Calculated properties

- NiPd2F6 (space group P42/mnm): hybrid DFT (HSE06) mean AM spin splitting at the HSE06 level 0.044 eV